Simulation summary

compound; case; theory; remark; result
amorphous-phase InGaZnO4; O atom (bonded to 2 In and 1 Zn at 1.99 to 2.08 Å), defect-free, melt-quenched sample 5; r²SCAN with semicore states; "such values missed their lab check; a learned potential made the glass"; electric quadrupole coupling constant C_Q of the O-17 nucleus 3.18 MHz
amorphous In-Ga-Zn-O (In:Ga:Zn = 5:1:6); "O atom (bonded to 2 In and 1 Zn; to 1 In, 1 Ga and 1 Zn without the defect; 2.05 Å from the defect) at an O vacancy holding one H (charge -1; as H on metal; the missing O was bonded to 1 In, 1 Ga and 1 Zn; nearest metals In at 1.7 Å, In at 2.0 Å, In at 2.3 Å, Zn at 2.3 Å and Zn at 3.7 Å)"; HSE06 on r²SCAN geometries; "such values missed their lab check; a learned potential made the glass; the structure isn't a minimum in HSE06; metals trap two of the electrons, and in HSE06 such forms are almost never as stable as charge +1"; electric quadrupole coupling constant C_Q of the O-17 nucleus 3.96 MHz
amorphous Ga2O3; "O atom (bonded to 3 Ga; 2.94 Å from the defect) at an O vacancy (charge 0; the missing O was bonded to 3 Ga; nearest metals Ga at 1.3 Å, Ga at 1.7 Å, Ga at 3.0 Å, Ga at 3.2 Å and Ga at 3.3 Å)"; r2SCAN meta-GGA; "such values missed their lab check; a learned potential made the glass; includes a lasting rearrangement of the glass"; "electric quadrupole coupling constant C_Q of the O-17 nucleus 5.16 MHz; electric field gradient asymmetry parameter 0.38"
amorphous In-Ga oxide (In:Ga = 1:1); "O atom (neighbours Ga at 1.82 Å (which has 4 O), In at 2.11 Å (6 O), In at 2.14 Å (5 O); 3.94 Å from the defect) at interstitial H (charge -1; as H on metal; nearest metals In at 1.8 Å, Ga at 2.3 Å, Ga at 2.9 Å, In at 3.0 Å and Ga at 3.2 Å)"; LAK on r²SCAN geometries; "such values missed their lab check; a learned potential made the glass; usually not the lowest form at this charge"; "electric quadrupole coupling constant C_Q of the O-17 nucleus 4.01 MHz; electric field gradient asymmetry parameter 0.04"
amorphous In-Ga-Zn-O (In:Ga:Zn = 2:2:1); "O atom (bonded to 2 In and 1 Ga; 3.86 Å from the defect) at interstitial H (charge -1; as a hydroxyl; nearest metals In at 2.6 Å, In at 2.6 Å, In at 2.8 Å, Zn at 3.1 Å and In at 3.2 Å)"; HSE06 on r²SCAN geometries; "such values missed their lab check; a learned potential made the glass; metals trap two of the electrons, and in HSE06 such forms are almost never as stable as charge +1; includes a lasting rearrangement of the glass; the sign means little, as η is near 1"; electric quadrupole coupling constant C_Q of the O-17 nucleus 3.75 MHz
amorphous In-Ga mixed oxide with a molar In-to-Ga ratio of 3:1; O atom (bonded to 3 In and 1 Ga at 1.86 to 2.55 Å), defect-free, melt-quenched sample 3; LAK on r²SCAN geometries; "such values missed their lab check; a learned potential made the glass"; electric quadrupole coupling constant C_Q of the O-17 nucleus -2.67 MHz
amorphous In-Zn mixed oxide with a molar In-to-Zn ratio of 1:3; "O atom (bonded to 1 In and 3 Zn; to 1 In and 4 Zn without the defect; 3.79 Å from the defect) at interstitial H (charge -1; as a hydroxyl; nearest metals In at 2.4 Å, Zn at 2.5 Å, Zn at 2.6 Å, Zn at 2.8 Å and Zn at 2.9 Å)"; LAK on r²SCAN geometries; "such values missed their lab check; a learned potential made the glass; it may ionize in a larger cell; metals trap two of the electrons, and in HSE06 such forms are almost never as stable as charge +1; includes a lasting rearrangement of the glass"; electric quadrupole coupling constant C_Q of the O-17 nucleus 1.98 MHz